First-principles data

Q: What does r2SCAN + T-matrix give for an iron interstitial in diamond-cubic germanium in No. 227 (charge +1, 3 unpaired electrons) (remark: not checked against measurements; leaves out scattering by the defect's spin or reorientation; rough, as its electronic state depends on the k-points; rough, as an atom is too loosely held to be harmonic)?
A: The lowest resonance frequency of phonon scattering from scattering phase shifts, sharp and broad resonances alike is 1.0 THz.

Q: What does RPBE//rev-vdW-DF2 give for the reaction SiH2Cl2* → SiHCl2* + H* on Si-terminated PtSi(011) (axes b < a < c) precovered with 6.3 Cl per nm² (1.58 nm² cell) (remark: the surface itself rearranges; the reactant is unbound in this method, so this means little)?
A: The reaction barrier measured from the adsorbed reactant is 1.79 eV.

Task: estimate the r2SCAN on HSE06 geometries result for a defect pair of a fluorine-for-oxygen substitution and antisite silicon on the hafnium sublattice in hafnon (hafnium(IV) silicate) (charge +2, spin 1/2, about C1 symmetry, nucleus: Si with 4 O at 1.57 to 1.67 Å, 1.67 Å from the atom with the most spin).
Answer: Voronoi spin population of the atom -0.016 electrons

Q: What does HSE06-D3(BJ)//r2SCAN+rVV10 give for the reaction GaCl2* + H* → GaCl* + HCl(g) (elimination from an adsorbed fragment; the group's Cl leaves with the other site's H) at two bonded surface atoms (Al-H and N-GaCl2) on (10-10) surface of AlN, otherwise clean (1.23 nm² cell) (remark: not checked against measurements; the products lie above the transition state; the saddle covers only part of the step; the surface rearranged as it relaxed)?
A: The reaction barrier is 0.12 eV and the overall barrier height including desorption, max(Ej − Ei) over all states i and later states j is 2.24 eV.

Q: What does r2SCAN+rVV10 give for initially bare Rh(100), after adsorbing 7.0 F per nm² (1.15 nm² cell) (remark: its electronic state is in doubt)?
A: The ⟨q_Bader⟩ before modification, surface Rh sites taking up 1 added F is -0.04 e, the Q_Bader (mean, after modification) of surface Rh bonded to 1 added F is 0.26 e, the initial mean bond distance to back-bonded Rh neighbors, intact bonds, for surface Rh that takes up 1 added F is 2.650 Å and the mean Rh–Rh back-bond length after modification, intact back bonds of surface Rh bonded to 1 added F is 2.663 Å.

Q: What does r²SCAN give for a hydroxyl's H at interstitial H (charge +1) in amorphous In-Ga-Zn oxide (In:Ga:Zn = 2:2:1) (remark: such values missed their lab check, which had only other elements; a learned potential made the glass; some sites include a lasting rearrangement of the glass)?
A: The ²H C_Q magnitude (mean of 33 sites) is 0.232 MHz, the min abs(C_Q) for ²H over 33 sites is 0.125 MHz, the largest ²H NMR quadrupolar coupling magnitude C_Q in a set of 33 sites is 0.298 MHz and the SD (1σ) of abs(C_Q) for ²H over 33 sites is 0.042 MHz.

Task: estimate the r²SCAN result for Fe on Ga's site next to Mg on Ga's site in wurtzite GaN in P63mc (charge -1, Cs symmetry, local vibrational mode: the 3rd highest of 3, in a phonon gap).
Answer: angle between the c axis and the displacement of the defect Mg atom 7 deg

Task: estimate the HISS result for H_i in the interfacial region of SiO2 on Ge(001) (2.4 Å into the amorphous SiO2 from interface 2, bonded to 1 O at charge +1, bonded to 1 H at charge -1, Fermi level at the VBM of Ge, against H2 molecules) (remark: one site in one model; the defect moves or rebonds away from this site; not checked against measurements).
Answer: formation energy, charge state 0 0.91 eV and formation energy, charge state -1 1.03 eV

Q: What does r2SCAN+rVV10 give for Gd-substituted polar orthorhombic Hf0.5Zr0.5O2 with Gd on 6.25% of cation sites and 1.56% of the O sites vacant to compensate it ((001) film at +2% biaxial strain, one quasi-random Hf15Zr15Gd2O63 cell, uniform polarization reversal with the polar and spacer layers swapping roles)?
A: The mean anion–cation relative displacement is 0.484 Å and the path-averaged dynamical charge of the anion is -1.87 e.

Q: What does HSE06 give for a defect pair of a gallium-for-tin substitution and an antimony-for-tin substitution in cassiterite (tin(IV) oxide) (charge +1, spin 1/2, about Cs symmetry, nucleus: Ga with 6 O at 1.96 to 2.16 Å, part of the defect, 2.16 Å from the atom with the most spin) (remark: the isotropic part lacks core polarization)?
A: The smallest-magnitude principal value of the ⁶⁹Ga hyperfine tensor is -30.7 MHz, the ⁶⁹Ga A-tensor eigenvalue of intermediate magnitude is -32.1 MHz and the principal value of A(⁶⁹Ga) with the greatest magnitude is -33.2 MHz.

Task: estimate the transition-state theory on RPBE with r2SCAN+rVV10's prefactor result for a single adatom of Nb at a step of type A (square microfacet) on Os(0001) (remark: the same calculation in r2SCAN+rVV10 missed its lab check on barriers).
Answer: intralayer hop rate per path on the terrace, 25 °C 4100 s⁻¹, intralayer hop rate per path on the terrace, 100 °C 250000 s⁻¹, intralayer hop rate per path on the terrace, 250 °C 2.6e+07 s⁻¹ and intralayer hop rate per path on the terrace, 400 °C 3.5e+08 s⁻¹

Task: estimate the RPBE on rescaled rev-vdW-DF2 geometries result for outward diffusion of N at the Mo(100) surface (1.3 N atoms/nm², from its most stable site up to 2.15 Å deep to that on the surface) (remark: the same calculation in rev-vdW-DF2 missed its lab check; run without spin, though it may be magnetic).
Answer: overall ΔE‡ (no ZPE correction) 1.77 eV

Q: What does r²SCAN give for an In atom (bonded to 4 O; 2.02 Å from the defect) at an O vacancy (charge 0; the missing O was bonded to 3 In; nearest metals In at 1.9 Å, In at 2.0 Å, In at 2.3 Å, In at 2.5 Å and In at 3.4 Å) in amorphous In2O3 (remark: not checked against measurements; a learned potential made the glass; it may ionize in a larger cell; includes a lasting rearrangement of the glass; with the core hole its sign may differ)?
A: The ΔEB(In 1s, initial state) with respect to the pristine-film In average is 0.55 eV and the In 1s binding energy shift in the initial-state approximation, relative to the same atom without the defect is 0.49 eV.

Q: What does r²SCAN give for N on C's site next to Si on C's site in C in Fd-3m (charge -1, Cs symmetry, atom: the defect's Si, with 1 N and 3 C as neighbours)?
A: The largest wavenumber from the one-atom partial Hessian (rest of the lattice frozen) is 807 cm-1, the Einstein-oscillator wavenumber ν̃_E for one atom vibrating along its second-stiffest axis in an otherwise rigid lattice is 713 cm-1 and the Einstein wavenumber along the softest principal axis (all other atoms fixed) is 484 cm-1.

Task: estimate the r²SCAN result for vacancy-compensated Na-doped wurtzite ZnO (Na on 8.33% of cation sites, vacancies on 4.17% of O sites) (stress-free, one quasi-random Zn44Na4O46 cell) (remark: not checked against measurements).
Answer: low-frequency dielectric constant for E ⊥ c, clamped cell 8.57 and ε33^S (static) 9.31

Q: What does PBEsol on HSE06 geometries give for B on Ga's site next to a vacancy of As in zinc-blende GaAs in F-43m (charge 0, spin 1/2, about Cs symmetry) (remark: this charge is never the stable one)?
A: The integrated spin density summed over all As sites is 0.21 electrons, the integrated spin density summed over all B sites is 0.48 electrons and the integrated spin density summed over all Ga sites is 0.31 electrons.

Task: estimate the RPBE result for S diffusion along the coincidence interface of Rh(111) with TiN(001) (matched at 16:11 surface cells, rotated by 4.3°, TiN strained by 2.4% and -0.8%) (remark: the same calculation in r2SCAN missed its lab check; an idealized interface).
Answer: ΔE_sub of S relative to the most stable S state there 0.00 eV, energy difference between the substitutional S–vacancy pair on Rh sites and the most stable state of S there 0.36 eV and energy of the S interstitial/interstitialcy relative to the lowest-energy S configuration there 0.53 eV

Q: What does HSE06 on r2SCAN geometries give for an O atom (bonded to 2 Ga and 1 Zn at 1.85 to 1.95 Å) in amorphous GaZnO_x (Ga/Zn = 2/1) (defect-free, quenched sample 6) (remark: such values missed their lab check; a learned potential made the glass)?
A: The oxygen-17 quadrupolar coupling C_Q is -3.73 MHz.

Task: estimate the HSE06 on r2SCAN geometries result for an O atom (bonded to 2 In and 2 Zn at 1.94 to 2.35 Å) in amorphous multicomponent oxide with In, Ga and Zn cations in a mole ratio of 2:3:1 (defect-free, quenched sample 4) (remark: such values missed their lab check; a learned potential made the glass).
Answer: oxygen-17 quadrupolar coupling C_Q -3.35 MHz

Q: What does LAK with a full core hole on r2SCAN geometries give for an O atom (neighbours Zn at 1.98 Å (which has 4 O), Zn at 2.11 Å (3 O), In at 2.13 Å (6 O), In at 2.16 Å (5 O); 2.82 Å from the defect) at an O vacancy (charge 0; the missing O was bonded to 2 In and 1 Zn; nearest metals Zn at 1.7 Å, In at 1.8 Å, In at 2.3 Å, Ga at 3.2 Å and Ga at 3.2 Å) in a-InGaZnO4 cooled at a rate of 270 × 10¹² K/s (1 eV broadening, energy scale calibrated to ZnO's measured peak) (remark: such values missed their lab check; a learned potential made the glass)?
A: The O K-edge absorption threshold (taken at a cross-section of 0.25 Mb) is 531.59 eV, the O K-edge XAS centroid (528–548 eV) is 538.22 eV, the photon energy of the 1st of 2 absorption maxima at the oxygen K edge is 533.7 eV and the energy of the 2nd of 2 peaks in the O K-edge XANES is 537.7 eV.

Task: estimate the r²SCAN result for F on O's site next to Ti on Hf's site in monoclinic HfO2 in P21/c (on the O site with 3 Hf neighbours at a mean 2.08 Å, net spin 1 μB at charge 0 and 2 μB at charge -1) (remark: the host also self-traps holes; such energies were too low in their lab check).
Answer: vertical transition energy for radiative hole capture, initial charge state -1 3.30 eV

Q: What does CCSD(T) with measured sublimation enthalpies and rev-vdW-DF2's formation energy of the solid give for the reaction 5 Ti(C6H6)2(g) + 9 SiH2Cl2(g) → Ti5Si3(s) + 10 C6H6(g) + 6 SiHCl3(g) + 6 H2(g)?
A: The 298 K reaction enthalpy is -6.25 eV.

Q: What does LAK on r2SCAN geometries give for a Ga atom (neighbours O at 1.82, 1.87, 1.97 and 1.98 Å; nearest metal Ga at 2.67 Å; 3.84 Å from the defect) at an O vacancy (charge +1; the missing O was bonded to 3 Ga; nearest metals Ga at 1.9 Å, Ga at 2.2 Å, Ga at 3.1 Å, Ga at 3.1 Å and Ga at 3.2 Å) in amorphous Ga2O3 (remark: a learned potential made the glass; this form is never the stable one in HSE06)?
A: The Ns↑ − Ns↓ in the atom's PAW sphere is 0.038 electrons, the np↑ − np↓ within the atomic PAW sphere is 0.044 electrons and the local d spin magnetization in the PAW sphere is 0.013 electrons.

Q: What does RPBE//rev-vdW-DF2 give for the CH3OH* → CH3O* + H* step on an Ru(10-15) slab with 1.2 chd per nm² already adsorbed (1.69 nm² cell, chd: 1,3-cyclohexadiene)?
A: The reaction barrier measured from the adsorbed reactant is 0.53 eV and the reverse activation barrier from the separately adsorbed products is 1.30 eV.

Q: What does r²SCAN give for an O atom (bonded to 3 In and 1 Zn; 3.93 Å from the defect) at an O vacancy holding two H (charge +2; as one H on metal and a hydroxyl; the missing O was bonded to 1 In and 3 Zn; nearest metals Zn at 1.9 Å, Zn at 2.0 Å, In at 2.2 Å, Zn at 2.2 Å and Zn at 2.8 Å) in amorphous InZnO_x (In/Zn = 1/2) (remark: not checked against measurements; a learned potential made the glass; without the cell's charged background, about 0.2 eV higher per unit of positive charge; with the core hole its sign may differ)?
A: The ΔEB(O 1s, initial state) with respect to the pristine-film O average is -0.03 eV and the O 1s binding energy shift in the initial-state approximation, relative to the same atom without the defect is -0.01 eV.

Q: What does r2SCAN+rVV10 give for polar orthorhombic (Pca21) ZrO2 (clamped to the polar phase's (011) plane at -2% biaxial strain, in its own lowest orientation) (remark: not checked against measurements)?
A: The total energy relative to the ferroelectric orthorhombic (Pca2_1) film is 0.0 meV per formula unit.

Task: estimate the binary-encounter-Bethe (BEB) theory on G0W0 levels//ωB97X-D3(BJ) result for gaseous ZnF(acac) (name: (acetylacetonato)fluorozinc) (remark: this method missed its lab check).
Answer: peak electron-impact total ionization cross section (TICS) 18.2 Å²

Q: What does PBEsol on HSE06 geometries give for Rh on Hf's site in HfZrO4 in Pc (polar orthorhombic phase, Hf and Zr in alternate (001) planes, charge -2, spin 1/2, about C1 symmetry)?
A: The integrated spin density summed over all Hf sites is 0.01 electrons, the integrated spin density summed over all O sites is 0.22 electrons, the integrated spin density summed over all Rh sites is 0.76 electrons and the integrated spin density summed over all Zr sites is 0.01 electrons.

Task: estimate the PBEsol on rescaled r2SCAN geometries result for the Cu-Cu pair (Cu on Ru's site) in RuAl (ruthenium monoaluminide) in No. 221 (CsCl type structure, 108-site supercell, 5.19 Å apart, on lattice sites 5.17 Å apart, sharing 1 host neighbour) (remark: not checked against measurements).
Answer: binding energy Eb (positive values indicate an attractive interaction) -0.006 eV

Task: estimate the r²SCAN result for a Zn atom (bonded to 3 O and 1 H; to 4 O without the defect; 1.72 Å from the defect) at an O vacancy holding one H (charge +1; as H on metal; the missing O was bonded to 1 Ga and 3 Zn; nearest metals Ga at 1.7 Å, Zn at 2.0 Å, Zn at 2.3 Å, Zn at 2.4 Å and Zn at 3.4 Å) in amorphous GaZnO_x (Ga/Zn = 1/5) (remark: not checked against measurements; a learned potential made the glass; without the cell's charged background, about 0.2 eV higher per unit of positive charge; with the core hole its sign may differ).
Answer: ΔEB(Zn 1s, initial state) with respect to the pristine-film Zn average 0.68 eV and Zn 1s binding energy shift in the initial-state approximation, relative to the same atom without the defect 0.81 eV

Task: estimate the r²SCAN result for an In atom (bonded to 6 O; 3.43 Å from the defect) at interstitial H (charge -1; as H on metal; nearest metals In at 1.9 Å, Ga at 1.9 Å, Zn at 2.6 Å, Ga at 2.8 Å and Zn at 3.1 Å) in amorphous multicomponent oxide with In, Ga and Zn cations in a mole ratio of 1:4:1 (remark: not checked against measurements; a learned potential made the glass; usually not the lowest form at this charge; includes a lasting rearrangement of the glass; without the cell's charged background, about 0.2 eV higher per unit of positive charge; with the core hole its sign may differ).
Answer: ΔEB(In 1s, initial state) with respect to the pristine-film In average 0.14 eV and In 1s binding energy shift in the initial-state approximation, relative to the same atom without the defect 0.00 eV

Task: estimate the HSE06-D3(BJ)//r2SCAN+rVV10 result for the reaction Si-H* + InMe3 → Si-InMe2* + CH4 (ligand exchange on a hydrogen-ended surface) on 4H-SiC(0001), with one H on each top Si atom (0.98 nm² cell) (remark: not checked against measurements; on the hexagonally stacked one of this polytype's two terraces).
Answer: activation energy Ea measured from the adsorbed state 1.73 eV, energy of the activated complex with the isolated reactants taken as zero 1.15 eV, ΔE‡_rev (adsorbed products → TS) 2.45 eV and overall barrier height including desorption, max(Ej − Ei) over all states i and later states j 1.73 eV